DFT results

crystal  space group  theory  result
(11-22)-oriented BaAgAs surface  P-6m2  DFT (r2SCAN)  ionization potential (IP) 3.2 eV
NaAlPo2  I-42d  hybrid DFT (HSE06)  calculated direct band gap 1.69 eV; calculated E_g (with SOC) 0.99 eV
PbPtO2  Imma  DFT (r2SCAN)  calculated density 11.69 g/cm3; formation energy ΔE_cp relative to the most competing phases 10 meV atom⁻¹; cohesive energy per atom 4.45 eV per atom
Sc3TiMnP5  P6_3mc  r2SCAN+rVV10  cell volume per atom 17 Å³/atom